First-principles data

Within DFT (PBE), NiPd (P63/mmc) is found to have a magnetic moment of 0.52 μB/atom.